First-principles data

Compound	Symmetry	Case	Functional	Modulus of rigidity [GPa]	Elastic modulus (E) [GPa]	measured
orthorhombic La2Cu2O5	Pbam	-	r2SCAN+U	54	140	-
orthorhombic CoSbS	Pbca	-	DFT (r2SCAN)	91	218	-
SiO2	I-42d	-	DFT (r2SCAN)	32	68	SiO2 (amorphous): Young's modulus 73 GPa (bulk); SiO2 (amorphous, vitreous): shear modulus 31 GPa (298 K)
triclinic (NO2)W2F13	P-1	-	r2SCAN+rVV10	10	25	-
monoclinic PtPo7O16	C2	-	DFT (r2SCAN)	53	125	-
AgNbN2	R-3m	-	r2SCAN+rVV10	56	153	-
half-Heusler LiZnP	-	-	DFT (r2SCAN)	57	135	-
orthorhombic Ba3SnS	Pnma	-	DFT (r2SCAN)	14	36	-
orthorhombic In4S3	Pnma	-	DFT (r2SCAN)	12	30	-
orthorhombic AgInTeSe	I212121	-	r2SCAN+D4	13	37	-
cubic MoFeGe	F-43m	-	r2SCAN+rVV10	108	280	-
cubic MnNiAl2	Fm-3m	spin-restricted	DFT (r2SCAN)	123	302	-